Computed values

Crystal & Symmetry & Method & Total magnetic moment per atom [μB per atom] \\
\hline
BiInS2 & I-42d & r2SCAN+rVV10 & 0.00 \\